Q: What does rev-vdW-DF2//r2SCAN+rVV10 give for the etch step *RuO3 + *F → RuO3F(g) (the Ru is an adatom, and takes F from the terrace) on Ru(10-10) whose terrace holds 4.4 F atoms per nm² (simulation cell with a 0.92 nm² cross-section parallel to the surface) (remark: not checked against measurements; its electronic state is in doubt; r2SCAN+rVV10's magnetism here may be an artefact; the saddle may be that of another motion)?
A: The activation energy E_a is 0.18 eV and the reverse barrier from the adsorbed products is 0.41 eV.